Formula	System	Method	Remark	Transition level above valence band of 4H-SiC (0/-2) [eV]
C vacancy near the interface of SiO2 on 4H-SiC(11-20)	at a depth of 2.2 Å in the 4H-SiC from interface 2, site bound to 4 Si	HISS	one site in one model; one charge is only metastable; the defect moves or rebonds away from this site; the same calculation in HSE06 missed its lab check	3.75